We ran r2SCAN+rVV10 on orthorhombic AgScSe4Zr (Imma) and found that its hole effective mass along the a axis is 0.30 mₑ, its effective mass of holes in the c direction is 0.53 mₑ and its hole effective mass along the b axis is 0.96 mₑ.